When tetragonal Co4SrB4 [#86] is calculated with r2SCAN, the resistivity–mean free path product along the worst axis is 31.4 ×10⁻¹⁶ Ω m² and the transport spin polarisation is 97 %.

We ran r2SCAN on Mg5Sn6 [C2/m] and found that its resistivity–mean free path product along the worst axis is 55.4 ×10⁻¹⁶ Ω m².